When polar orthorhombic (Pca21) ZrO2 with Y on 12.5% of the cation sites and compensating vacancies on 3.12% of the O sites, with the dopants filling adjacent cation planes in turn, normal to the polar phase's b axis (stress-free, Zr28Y4O62 cell, uniform polarization reversal through the tetragonal structure) is calculated with GGA-PBEsol (remark: not checked against measurements; the polar phase is strongly distorted; includes an atom's hop to another site), the energy barrier to polarisation reversal, ΔE_b is 10.5 meV per formula unit and the energy offset of the reversed-polarization state from the starting state, without dopant migration is 0.0 meV per formula unit.
When an ordered monolayer of the alkene C13H26 (Si-H* + R-CH=CH2 → Si-CH2CH2R*, R = undecyl) on Si(111) surface whose outermost atoms are each bonded to one terminal H (molecules packed at 3.13 per nm², 2 to a cell) is calculated with optB88-vdW on rev-vdW-DF2 geometries (remark: not checked against measurements), the ΔE_rxn per molecule (vs uncoated surface + gas, negative if favourable) is -2.58 eV.
When the electron-induced heterolytic cleavage ClO₃ → ClO₂⁺ + O⁻ in the gas phase is calculated with r2SCAN-D4//ωB97X-D3(BJ) (remark: not checked against measurements), the E_th (thermochemical, 0 K) is 10.96 eV.
When a Ga atom (neighbours O at 1.93, 1.94, 1.97, 1.97 and 1.98 Å; nearest metal Ga at 2.84 Å; 2.22 Å from the defect) at interstitial H (charge 0; as unbonded H; nearest metals Ga at 2.2 Å, Ga at 2.9 Å, Ga at 3.0 Å, Ga at 3.1 Å and Ga at 3.1 Å) in non-crystalline In-Ga oxide of metal composition In:Ga = 1:5 is calculated with r²SCAN (remark: a learned potential made the glass; this form is never the stable one in HSE06), the s contribution to the local spin moment in the PAW sphere is -0.006 electrons, the p-projected spin density integrated over the atomic PAW sphere is 0.002 electrons and the atomic d spin population ρ_d within the PAW radius is 0.012 electrons.
When the reaction [C8H17S]* + Ru(EtCp)2 → EtCp* + [C8H17S]Ru(EtCp) (Ru(EtCp)2 = bis(ethylcyclopentadienyl)ruthenium) at a full inhibitor layer of 1-octanethiol (bound by OctSH → C8H17S* + ½ H2; 6.1 per nm²), less one molecule per cell, on bare Cu(111) (1.48 nm² cell, gas at 10 Pa) is calculated with transition-state theory on r2SCAN+rVV10 (remark: not checked against measurements; a higher saddle may lie on the way; an inhibitor lifts off the surface, over an unknown barrier; from a constrained structure, not a true saddle; includes a rearrangement of the surface; the top may be a constrained point on the way into the layer; with estimated vibrations), the log10 of the site-normalized net reaction rate in s⁻¹ at 150 °C, with competing channels neglected is -34.7, the log10 of the site-normalized net reaction rate in s⁻¹ at 250 °C, with competing channels neglected is -27.2 and the log10 of the site-normalized net reaction rate in s⁻¹ at 350 °C, with competing channels neglected is -22.1.
We ran r2SCAN ΔSCF on an O atom (neighbours Ga at 1.80 Å (which has 4 O), Ga at 1.90 Å (4 O), Zn at 2.01 Å (5 O); 3.42 Å from the defect) at an O vacancy holding two H (charge 0; as two H on metals; the missing O was bonded to 4 In; nearest metals In at 2.1 Å, In at 2.3 Å, In at 2.3 Å, In at 2.5 Å and Zn at 3.5 Å) in low-density a-InGaZnO₄ (ρ = 5.53 g/cm³) (remark: not checked against measurements; a learned potential made the glass; the structure isn't a minimum in HSE06) and found that its ΔE_B(O 1s) with respect to the pristine-film O average is -0.08 eV.
When the gas-phase reaction ZrCp(OtBu)3 → ZrCp(OH)(OtBu)2 + Me2C=CH2 is calculated with transition-state theory on r2SCAN-D4//PBE0-D3(BJ) (remark: not checked against measurements), the log10 of the first-order rate coefficient at the high-pressure limit, in s⁻¹, at 200 °C is -12.2, the log10 of the first-order rate coefficient at the high-pressure limit, in s⁻¹, at 300 °C is -7.8 and the log10 of the first-order rate coefficient at the high-pressure limit, in s⁻¹, at 400 °C is -4.7.
When cyclo[C(CH3)(NCH3)N(CH3)SiH](ads) on Co(0001) is calculated with RPBE//rev-vdW-DF2 (remark: the same calculation in rev-vdW-DF2 missed its lab check; some starts fell apart, so it may be short-lived), the energy of formation from CH₄(g), NH₃(g), SiH₄(g) and H₂(g) is 5.80 eV.
We ran HISS on substitutional iridium on the gallium site (Ir(Ga)) in wurtzite GaN (total magnetic moment 0 μB for q = +2 and 1 μB for q = +1) (remark: such values missed their lab check) and found that its vertical photoluminescence energy for electron capture at charge +2 is 1.77 eV, its optical ionization energy (vertical) for electron detrapping from charge +1 is 3.19 eV, its vertical luminescence energy for valence-band hole capture, initial defect charge +1 is 0.87 eV and its vertical excitation energy from the VBM to the defect level, initial charge state +2 is 2.29 eV.
When antipolar orthorhombic (Pbca) Hf0.5Zr0.5O2 with Mg on 3.12% of the cation sites and compensating vacancies on 1.56% of the O sites (clamped to the polar phase's (001) plane at -2% biaxial strain, in its own lowest orientation, one quasi-random Zr16Hf15MgO63 cell) is calculated with LDA (remark: not checked against measurements), the calculated VBM–CBM gap (counting any defect levels) is 3.8 eV.
When host O atom near the interface of a-HfO₂ on a-InGa₃Zn₂O₈ (2.0 Å into the amorphous HfO2 from interface 1, total charge +1, reaction: O-H → H on another O, sought towards the channel's middle) is calculated with HISS + transition-state theory with a kT/h prefactor (remark: one path at one site in one model; the products have a lower arrangement; not checked against measurements), the decadic logarithm of the ZPVE-corrected rate constant of the reverse reaction in s⁻¹ at 125 °C is 2.7 and the decadic logarithm of the ZPVE-corrected rate constant of the reverse reaction in s⁻¹ at 400 °C is 7.1.
We ran HSE06 on r2SCAN geometries on a Ga atom (neighbours O at 1.85, 1.88 and 1.90 Å; nearest metal Ga at 3.14 Å; 1.73 Å from the defect) with the most spin in its sphere at an O vacancy (charge +1; the missing O was bonded to 2 Ga and 1 Zn; nearest metals Ga at 1.7 Å, Ga at 2.2 Å, Ga at 3.1 Å, Zn at 3.3 Å and Zn at 3.4 Å) in amorphous In-Ga-Zn oxide (In:Ga:Zn = 1:1:2) (remark: a learned potential made the glass; this form is never the stable one in HSE06) and found that its s contribution to the local spin moment in the PAW sphere is 0.080 electrons, its p-projected spin density integrated over the atomic PAW sphere is 0.076 electrons and its atomic d spin population ρ_d within the PAW radius is 0.011 electrons.
We ran HSE06 on H interstitial near the amorphous HfO₂/amorphous InGaZn₄O₇ interface (d = 5.8 Å from interface 2 into a-HfO₂, bonding: 1 O (q = +1), 2 Hf (q = -1)) (remark: one site in one model; one charge is only metastable; its depth differs with its charge; this method missed its lab check) and found that its thermodynamic charge-state transition energy (+1/0) measured from the valence band top of amorphous InGaZn₄O₇ is 5.99 eV, its CTL (+1/0) depth below the a-InGaZn₄O₇ CBM is -3.51 eV, its thermodynamic charge-state transition energy (+1/0) measured from the valence band top of amorphous HfO₂ is 5.84 eV, its CTL (+1/0) depth below the a-HfO₂ CBM is -0.29 eV, its thermodynamic charge-state transition energy (+1/-1) measured from the valence band top of amorphous InGaZn₄O₇ is 4.02 eV and its CTL (+1/-1) depth below the a-InGaZn₄O₇ CBM is -1.55 eV.
We ran GGA-PBEsol on a single Mo adatom on a pseudomorphic Ta monolayer on Mo(110) (remark: not checked against measurements; the added element's arrangement is assumed) and found that its E_a for hopping along the fast-diffusion direction is 0.499 eV.
We ran LAK ΔSCF on r2SCAN geometries on an O atom (bonded to 3 Hf at 2.02 to 2.15 Å; 1.6 Å from the defect's centre; 3.1 Å into the amorphous HfO2 from the electrode's outer plane) at an O vacancy (2.2 Å into the amorphous HfO2 from the electrode's outer plane) in a stack of amorphous HfO₂ sandwiched between two Ru(0001) electrodes (remark: atoms' shifts narrowly missed their lab check; one small model of the interface; the stack has a lower, rebuilt form; includes a wider rearrangement of the stack; the oxide's binding energies are probably too high) and found that its O 1s CEBE (zero at E_F, scale calibrated to one measured line) is 530.31 eV.
When the gas-phase dissociative electron attachment e⁻ + GeCl3(OSiMe3) → GeCl2(OSiMe3)⁻ + Cl is calculated with r2SCAN-D4//ωB97X-D3(BJ) (remark: not checked against measurements), the E_th (thermochemical, 0 K) is 0.35 eV.
When a Zn atom (bonded to 4 O at 1.93 to 1.98 Å) in non-crystalline Ga-Zn oxide of metal composition Ga:Zn = 1:1 (sample 2, generated by quenching, no defect introduced) is calculated with r²SCAN (remark: such values missed their lab check; a learned potential made the glass), the C_Q (e²qQ/h) of ⁶⁷Zn is -6.9 MHz and the η (EFG) is 0.79.
When Ir on Si's site in α-Si3N4 (P31c) (on the 6c site with 4 N neighbours at a mean 1.74 Å) is calculated with HSE06 (remark: spin-orbit coupling matters here, and is left out; less sure for a partly filled d or f shell; a charge may not be stable; the host's gap may be too narrow), the E(2-/-) - E_VBM is 4.29 eV, the E_CBM - E(2-/-) is 1.84 eV, the E(3-/2-) - E_VBM is 4.50 eV and the E_CBM - E(3-/2-) is 1.63 eV.
We ran r2SCAN+rVV10 on the reaction EtSH → SEt* + H* (by S-H scission, on the surface's metal atoms; EtSH = ethanethiol) on bare TiN(100) (1.16 nm² cell) (remark: not checked against measurements) and found that its ΔE_rxn (separated reactants → adsorbed products) is -1.27 eV.
When a Ga atom (bonded to 5 O at 1.89 to 1.97 Å) (the higher in coupling of 2 such) in non-crystalline Ga-Zn oxide of metal composition Ga:Zn = 5:1 (sample 1, generated by quenching, no defect introduced) is calculated with HSE06 on r2SCAN geometries (remark: such values missed their lab check; a learned potential made the glass), the ⁷¹Ga quadrupolar coupling constant C_Q is 14.0 MHz.
When bulk InAs (F-43m) in which 3.7% of the indium sites are occupied by germanium (impurity density 6.6×10²⁰ cm⁻³) (periodic doping, neutral charge state, lattice vectors held at pristine r2SCAN+rVV10 values, SOC off) is calculated with LAK on r2SCAN geometries (remark: not checked against measurements; its carriers are neither clearly free nor bound; the conduction band edge is ill-defined), the doping-induced energy shift of the bottom level of the split CB edge manifold is -0.284 eV, the CB-edge spectral weight in the lowest split level is 75 %, the change in energy on doping of the second-lowest level arising from the conduction band edge splitting is 0.508 eV and the spectral weight of the second-lowest CBM-derived level is 23 %.
We ran HSE06 on r2SCAN geometries on an O atom (bonded to 3 Ga and 1 Zn; 3.11 Å from the defect) at an O vacancy holding one H (charge -1; as H on metal; the missing O was bonded to 2 Ga and 1 Zn; nearest metals Zn at 1.9 Å, Ga at 2.0 Å, Ga at 2.7 Å, Ga at 3.2 Å and In at 3.4 Å) in amorphous In-Ga-Zn oxide (In:Ga:Zn = 1:3:2) (remark: such values missed their lab check; a learned potential made the glass; metals trap two of the electrons, and in HSE06 such forms are almost never as stable as charge +1) and found that its C_Q(¹⁷O) is -0.67 MHz.
When Sb on Si's site in Si2ON2 (Cmc21) is calculated with r2SCAN with HSE06 band edges + a polaron self-interaction correction (remark: a charge may not be stable; such peaks were too low in GaN; this method missed its lab check on levels), the PL peak position for radiative electron capture by the 0 charge state is 1.84 eV.
We ran ωB97X-D3(BJ) on ScCl₃ + Zn(C₂H₅)₂ → Sc(C₂H₅)Cl₂ + Zn(C₂H₅)Cl (gas-phase ligand exchange) and found that its first reactant's reacting Sc–Cl bond length is 2.27 Å, its Mayer bond order of the first reactant's reacting scandium–chlorine bond is 1.09, its Hirshfeld charge of Sc in the first reactant is 0.70 e, its length of the reacting Zn–C bond in the second reactant is 1.96 Å, its Mayer bond order (MBO) of the reactive Zn–C bond in the second reactant is 0.97 and its Hirshfeld atomic charge q(Zn) in the second reactant is 0.48 e.